First-principles data

PdPt in Pmmn by r²SCAN → Pd 4d projected DOS at the Fermi level (states/eV per Pd atom) 1.22, Pt 5d projected DOS at the Fermi level (states/eV per Pt atom) 1.32
Sr₃Au₄Ge₄ in Immm by r²SCAN → Sr 4d projected DOS at the Fermi level (states/eV per Sr atom) 0.43, Au 5d projected DOS at the Fermi level (states/eV per Au atom) 0.13, Ge 4s projected DOS at the Fermi level (states/eV per Ge atom) 0.054, Ge 4p projected DOS at the Fermi level (states/eV per Ge atom) 0.66
Li3YbSb2 in P-3m1 by r²SCAN → Yb 5d projected DOS at the Fermi level (states/eV per Yb atom) 0.17, Yb 4f projected DOS at the Fermi level (states/eV per Yb atom) 2.97, Sb 5s projected DOS at the Fermi level (states/eV per Sb atom) 0.006, Sb 5p projected DOS at the Fermi level (states/eV per Sb atom) 0.57
Mg2MnPd8 in C2/m by r²SCAN → Mn 3d projected DOS at the Fermi level (states/eV per Mn atom) 0.11, Pd 4d projected DOS at the Fermi level (states/eV per Pd atom) 0.48
AgPd₂Te₆ in C2/m by r²SCAN+rVV10 → Ag 4d projected DOS at the Fermi level (states/eV per Ag atom) 0.18, Pd 4d projected DOS at the Fermi level (states/eV per Pd atom) 0.24, Te 5s projected DOS at the Fermi level (states/eV per Te atom) 0.025, Te 5p projected DOS at the Fermi level (states/eV per Te atom) 0.51
Y2Ag3Ga in Pmm2 by r²SCAN → Y 4d projected DOS at the Fermi level (states/eV per Y atom) 0.79, Ag 4d projected DOS at the Fermi level (states/eV per Ag atom) 0.043, Ga 4s projected DOS at the Fermi level (states/eV per Ga atom) 0.037, Ga 4p projected DOS at the Fermi level (states/eV per Ga atom) 0.48
Rh₄BeSi₂ in P4/mmm by r²SCAN → Rh 4d projected DOS at the Fermi level (states/eV per Rh atom) 0.33, Si 3p projected DOS at the Fermi level (states/eV per Si atom) 0.16
AgGeS₂ in Pmn2₁ by r²SCAN → Ag 4d projected DOS at the Fermi level (states/eV per Ag atom) 0.079, Ge 4s projected DOS at the Fermi level (states/eV per Ge atom) 0.15, Ge 4p projected DOS at the Fermi level (states/eV per Ge atom) 0.15, S 3p projected DOS at the Fermi level (states/eV per S atom) 0.20
La2PdPt4Si3 in P-4m2 by r²SCAN → La 5d projected DOS at the Fermi level (states/eV per La atom) 0.64, La 4f projected DOS at the Fermi level (states/eV per La atom) 0.084, Pd 4d projected DOS at the Fermi level (states/eV per Pd atom) 0.44, Pt 5d projected DOS at the Fermi level (states/eV per Pt atom) 0.35, Si 3p projected DOS at the Fermi level (states/eV per Si atom) 0.54
Pd5AuTe in P4/mmm by r²SCAN → Pd 4d projected DOS at the Fermi level (states/eV per Pd atom) 0.36, Au 5d projected DOS at the Fermi level (states/eV per Au atom) 0.28, Te 5s projected DOS at the Fermi level (states/eV per Te atom) 0.053, Te 5p projected DOS at the Fermi level (states/eV per Te atom) 0.54
CaLaRh₄ in F-43m by r²SCAN → Ca 3d projected DOS at the Fermi level (states/eV per Ca atom) 0.11, La 5d projected DOS at the Fermi level (states/eV per La atom) 0.28, La 4f projected DOS at the Fermi level (states/eV per La atom) 0.045, Rh 4d projected DOS at the Fermi level (states/eV per Rh atom) 0.89
WC-type chromium monocarbide by r²SCAN → Cr 3d projected DOS at the Fermi level (states/eV per Cr atom) 0.48, C 2p projected DOS at the Fermi level (states/eV per C atom) 0.10
Y₂Ir₃CuGe₄ in P-4m2 by r²SCAN → Y 4d projected DOS at the Fermi level (states/eV per Y atom) 0.58, Ir 5d projected DOS at the Fermi level (states/eV per Ir atom) 0.43, Cu 3d projected DOS at the Fermi level (states/eV per Cu atom) 0.13, Ge 4s projected DOS at the Fermi level (states/eV per Ge atom) 0.022, Ge 4p projected DOS at the Fermi level (states/eV per Ge atom) 0.30
CuSc₂SeS₃ in R-3m by r²SCAN → Cu 3d projected DOS at the Fermi level (states/eV per Cu atom) 0.79, Sc 3d projected DOS at the Fermi level (states/eV per Sc atom) 0.11, Se 4p projected DOS at the Fermi level (states/eV per Se atom) 0.70, S 3p projected DOS at the Fermi level (states/eV per S atom) 0.39
Ce2AmBi3 in P-3m1 by r²SCAN+rVV10 → Ce 5d projected DOS at the Fermi level (states/eV per Ce atom) 0.17, Ce 4f projected DOS at the Fermi level (states/eV per Ce atom) 2.41, Am 6d projected DOS at the Fermi level (states/eV per Am atom) 0.16, Am 5f projected DOS at the Fermi level (states/eV per Am atom) 1.46, Bi 6s projected DOS at the Fermi level (states/eV per Bi atom) 0.004, Bi 6p projected DOS at the Fermi level (states/eV per Bi atom) 0.26
Sc4Ir3Al in P4/mmm by r²SCAN → Sc 3d projected DOS at the Fermi level (states/eV per Sc atom) 0.31, Ir 5d projected DOS at the Fermi level (states/eV per Ir atom) 0.27, Al 3p projected DOS at the Fermi level (states/eV per Al atom) 0.15